Computed values

According to GAM, lead zinc mercury telluride (Pb2ZnHgTe4) (P2/m, #10) (at 4.5 GPa) has an electronic density of states near the Fermi level (within about 0.2 eV) of 0.255 states/eV per atom.